DFT results

crystal; system; method; remark; result
bare Mo(110) surface; "reaction C4H4N* + H2 → pyrrole + H* at a full inhibitor layer of pyrrole (bound by pyrrole → C4H4N* + ½ H2; 4.6 per nm²), 1.54 nm² of surface per supercell"; optB88-vdW//r2SCAN+rVV10; r2SCAN+rVV10 missed its lab check on layers' densities and losses; "E(adsorbed products) − E(separated reactants) -0.32 eV; overall energy change of reaction from isolated reactants to isolated products 0.37 eV; reaction energy for desorption of the gaseous product 0.69 eV"
NH2* → NH* + H* on Ir(111); -; r2SCAN+rVV10//rev-vdW-DF2; not checked against measurements; reaction energy at infinite separation of the adsorbed species -0.25 eV
the reaction HI* + O* → OH* + I* on Al/Co-terminated CoAl(110); -; rev-vdW-DF2; not checked against measurements; reaction energy at infinite separation of the adsorbed species -1.61 eV
reaction CoCl* → Co* + Cl* on Si-terminated CoSi2(111) precovered with 16.1 Si per nm²; slab area 1.12 × 10⁻¹⁴ cm² per cell; optB88-vdW//rev-vdW-DF2; this method puts whole depositions too far uphill; reaction energy at infinite separation of the adsorbed species 0.08 eV
reaction Ru(Me-amd)* + O* → Ru* + CH3NC(CH3)(O)NCH3* on Ru(10-11); Me-amd: N,N'-dimethylacetamidinate; r2SCAN+rVV10//rev-vdW-DF2; this method puts whole depositions too far uphill; reaction energy at infinite separation of the adsorbed species 0.91 eV
cyclo[CCH2CH2CHCHCH2CHCH]* → cyclo[CCCH2CH2CHCHCH2CH]* + H* on Rh(211); -; r2SCAN+rVV10//rev-vdW-DF2; "not checked against measurements; the slab's lower magnetic state isn't used"; reaction energy at infinite separation of the adsorbed species -0.33 eV
Si2H6* → SiH3SiH2* + H* on the Si-terminated NiSi2(111) surface; -; RPBE//rev-vdW-DF2; not checked against measurements; reaction energy at infinite separation of the adsorbed species -0.68 eV
the reaction CHCHCHCCH* → CHCHCH* + CHC* on Si-terminated TaSi2(10-12); -; RPBE//rev-vdW-DF2; not checked against measurements; reaction energy at infinite separation of the adsorbed species -0.69 eV